| Crystal | System | Functional | Result |
|---|---|---|---|
| gaseous ZrCl3(acac) | name: (acetylacetonato)trichlorozirconium | ωB97X-D3(BJ) | Hirshfeld charge on the Zr atom 0.64 e; least positive Hirshfeld charge on one Cl atom -0.24 e; most positive Hirshfeld charge on one Cl atom -0.21 e; Hirshfeld charge on the acetylacetonato ligand 0.01 e |
| gaseous ZrMe⁺ | triplet, cation of: methylzirconium | ωB97X-D3(BJ) | Hirshfeld charge on the Zr atom 1.02 e; Hirshfeld charge on the methyl ligand -0.02 e; Hirshfeld spin population on the Zr atom 1.96; Hirshfeld spin population on the methyl ligand 0.04 |
| gaseous Zr(OH)3⁺ | singlet, cation of: trihydroxozirconium | ωB97X-D3(BJ) | Hirshfeld charge on the Zr atom 1.30 e; Hirshfeld charge on each hydroxo ligand -0.10 e |
| gaseous Zr(SiCl3)Cl3⁺ | doublet, rearranged, cation of: trichloro(trichlorosilyl)zirconium | ωB97X-D3(BJ) | Hirshfeld charge on the Zr atom 0.61 e; Hirshfeld spin population on the Zr atom 0.49 |